{"formula": "baddeleyite-type HfO2", "case": "carbon–lithium defect pair (C_{O}–Li_{i})", "xc": "PBE0", "remark": "C_O–Li_i(+5) may not be converged", "pairing energy (positive = bound) for C_{O}•••• + Li_{i}• → (C_{O}-Li_{i})••••• [eV]": -0.46}